First-principles data

Calculations on BaCu2Se4Si in P3221, no. 154 with r2SCAN meta-GGA yield an average partial charge on barium by Bader partitioning of 1.47 e, an average partial charge on copper by Bader partitioning of 0.40 e, an average partial charge on silicon by Bader partitioning of 2.15 e and an average partial charge on selenium by Bader partitioning of -1.10 e.

Calculations on Au5As in Amm2 with HSE06 hybrid DFT yield a calculated bandgap of 0.0 eV.

With r2SCAN meta-GGA, we obtain for AuCuMnZn in F-43m, no. 216 a DOS at E_F of 0.37 per eV per atom.

Calculations on IrPt5Rh4 in P-1, no. 2 with r2SCAN meta-GGA yield a density of states at the Fermi energy including spin-orbit interaction of 1.44 per eV per atom and a binding energy per atom relative to free atoms (SOC included) of 5.33 eV atom⁻¹.

Calculations on UReB4 in Cmmm with r2SCAN meta-GGA yield a n(B 2p) per atom summed over filled states of 2.3 and a barycentre of the filled part of the B 2p band referenced to the Fermi energy of -5.02 eV.

Calculations on Na2UNpN4 in P2/m with r2SCAN meta-GGA yield a ΔE to next VB (same spin) of 0.49 eV.

With r²SCAN+rVV10, we obtain for AgBr5PdTl in C2/c, no. 15 a 6s-projected local density of states at the Fermi level per eV per thallium atom of 0.002, a 6p-projected local density of states at the Fermi level per eV per thallium atom of 0.002, a 4d-projected local density of states at the Fermi level per eV per silver atom of 0.021, a 4d-projected local density of states at the Fermi level per eV per palladium atom of 0.18 and a 4p-projected local density of states at the Fermi level per eV per bromine atom of 0.060.

Calculations on Ba3IrPt in R-3m, no. 166 with r²SCAN+rVV10 yield a cell volume per atom of 41 Å³ per atom.

With r²SCAN with spin–orbit coupling, we obtain for Br6LaLi2Tl in R3, no. 146 a valence-band spin splitting of 12 meV, an energy separation of the spin-split conduction bands of 10 meV and a conduction-band spin-splitting coefficient α of 0.06 eV Å.

Calculations on B3FMg5O9 in Pnma, no. 62 with r²SCAN shifted to the HSE06 gap yield a RI at 589 nm (along a) of 1.61, a refractive index at 589 nm for light polarized along b of 1.62 and an index of refraction for c-polarized light (589 nm) of 1.63.

Calculations on AuInPd6 in C2/m, no. 12 with HSE06 hybrid DFT yield a calculated bandgap of 0.0 eV.

Calculations on Cl9Cr2Cs3Sn in C2, no. 5 with r²SCAN+U+rVV10 yield a NN Cr–Cl separation of 2.38 Å, a NN Sn–Cl separation of 2.61 Å and a NN Cs–Cl separation of 3.60 Å.

With r2SCAN meta-GGA, we obtain for Mg3Pd3Ga8 in Immm an interband part of Im ε(ω) at a photon energy of 0.5 eV of 80, an interband part of Im ε(ω) at a photon energy of 0.75 eV of 59, an interband part of Im ε(ω) at a photon energy of 1 eV of 41, an interband part of Im ε(ω) at a photon energy of 1.25 eV of 31, an interband part of Im ε(ω) at a photon energy of 1.5 eV of 29 and an interband part of Im ε(ω) at a photon energy of 2 eV of 27.

Calculations on Cs3Ge2S4 in C2/c, no. 15 with r²SCAN+rVV10 yield an average partial charge on cesium by Bader partitioning of 0.81 e, an average partial charge on germanium by Bader partitioning of 0.83 e and an average partial charge on sulfur by Bader partitioning of -1.02 e.

Calculations on CdGaO5Sb in C2/c, no. 15 with r2SCAN meta-GGA yield a NN Ga–O separation of 1.83 Å, a NN Sb–O separation of 1.97 Å and a NN Cd–O separation of 2.28 Å.

Calculations on Cu3Mn2Pt4 in C2/m, no. 12 with r2SCAN meta-GGA yield a plasma frequency ω_p of 3.28 eV, an rms Fermi velocity ⟨v_F²⟩^(1/2) of 4.09 ×10⁵ m/s, a ρλ of 20.6 ×10⁻¹⁶ Ω m², a lowest Drude plasma frequency of 2.86 eV, a maximum plasma frequency of 3.91 eV and a ρλ product along the best axis of 15.4 ×10⁻¹⁶ Ω m².